Computed values

[LAK] AlIn2Ga9Se3S9 (P31m) (remark: doubtful: it includes the strain energy of another functional's geometry): alloy formation enthalpy from the P3m1 parent compounds InGa3SeS3 and AlGa3SeS3 = -8.927 meV per atom